First-principles data

α-cristobalite SiO2(101) at a coverage of 4.9 Cl nm⁻², reaction RuO4 → RuO4 (which only trades O with the surface, and is left with no bond to it), 1.63 nm² cell, gas at 10 Pa / transition-state theory on ωB97M-V//r2SCAN+rVV10 (remark: r2SCAN+rVV10 missed its lab check on sticking probabilities; its electronic state is in doubt; with estimated vibrations) / common logarithm of the forward reaction rate coefficient (per second, from the adsorbed state) at 250 °C: -16.0
OH-terminated amorphous HfO2 (6.7 OH nm⁻²), reaction C2H3O2* + H2O → AcOH + OH* at a full inhibitor layer of acetic acid (bound by AcOH + OH* → C2H3O2* + H2O; 6.7 per nm²), 1.19 nm² cell, gas at 10 Pa / transition-state theory on rev-vdW-DF2//r2SCAN+rVV10 (remark: r2SCAN+rVV10 missed its lab check on layers' densities and losses; a lower path may exist; an unconfirmed saddle; one patch of a glass that a learned potential made; the top comes before the co-reactant splits; with estimated vibrations) / Arrhenius activation energy referenced to the adsorbed state at 250 °C: 1.21 eV / common logarithm of the forward reaction rate coefficient (per second, from the adsorbed state) at 250 °C: 3.0 / log10 of the reverse rate constant in s⁻¹ at 250 °C: 9.8 / log10 γ (γ = reaction probability per collision) at 250 °C: -8.6
bare TiN(100), reaction Ru(EtCp)(NC4H4) → C11H12NRu* + H* (by C-H scission, on the surface's metal atoms; Ru(EtCp)(NC4H4) = (ethylcyclopentadienyl)(pyrrolyl)ruthenium) at a full inhibitor layer of butanethiol (bound by BuSH → C4H9S* + ½ H2; 5.6 per nm²), less one molecule per cell,, 1.78 nm² cell, gas at 10 Pa / transition-state theory on optB88-vdW//r2SCAN+rVV10 (remark: not checked against measurements; from a constrained structure, not a true saddle; the final products' energy is unknown; the reference layer relaxed to a lower form; with estimated vibrations) / log10 of the site-normalized net reaction rate in s⁻¹ at 150 °C, with competing channels neglected: -45.7 / log10 of the site-normalized net reaction rate in s⁻¹ at 250 °C, with competing channels neglected: -37.1 / log10 of the site-normalized net reaction rate in s⁻¹ at 350 °C, with competing channels neglected: -31.3
bare ruthenium(0001), reaction C3H7O* + H2 → iPrOH + H* at a full inhibitor layer of isopropanol (bound by iPrOH → C3H7O* + ½ H2; 3.8 per nm²), 1.57 nm² cell, gas at 10 Pa / transition-state theory on optB88-vdW//r2SCAN+rVV10 (remark: r2SCAN+rVV10 missed its lab check on layers' densities and losses) / k_B T² d ln k_des/dT for the gaseous product at 250 °C: 0.65 eV / log10 of the first-order rate constant for desorption of the gaseous product in s⁻¹ at 250 °C: 10.7
bare Cu(111), (cyclopentadienyl)tris(dimethylamido)hafnium adsorbed on a full inhibitor layer of butyltrihydroxysilane (bound by Si(nBu)(OH)3 → SiC4H11O3* + ½ H2; 5.4 per nm²), less one molecule per cell,, 1.48 nm² cell / optB88-vdW//r2SCAN+rVV10 (remark: not checked against measurements; the reference layer relaxed to a lower form) / non-dissociative adsorption energy (negative if bound): -0.78 eV
bare tungsten(110), reaction Mo(CO)6 → Mo(CO)6* (between the inhibitors) at a full inhibitor layer of (dimethylamino)dimethyl(octyl)silane (bound by SiMe2(nOct)(NMe2) → SiC11H26N* + CH3*; 1.3 per nm²), 1.48 nm² cell / optB88-vdW//r2SCAN+rVV10 (remark: not checked against measurements; the inhibitors move aside, over an unknown barrier) / reaction energy before product desorption, relative to the separated reactants: -3.06 eV